a free-standing Hf$_{0.5}$Zr$_{0.5}$O$_{2}$ slab (parent phase: polar orthorhombic Pca21, orientation: (011), cation layers: 8) (c-axis polarization, plane-by-plane Hf/Zr alternation, 2 extra F⁻ on the + surface and as many F in place of O on the − surface per 37 Å² cell) was studied in PBEsol on r²SCAN+rVV10 geometries (remark: not checked against measurements), where its ΔE$_{bulk}$ of the parent phase relative to the m-phase (P21/c) equals 55.2 meV per cation.

a freestanding (111)-oriented cubic Fm-3m HfO$_{2}$ thin film with a thickness of 5 cation layers (2 substitutional (NH)_O per 44 Å² of each surface) was studied in one-shot HSE06 on r²SCAN+rVV10 orbitals and geometries (remark: not checked against measurements), where its ΔE$_{bulk}$ of the parent phase relative to the m-phase (P21/c) equals 238.1 meV per cation.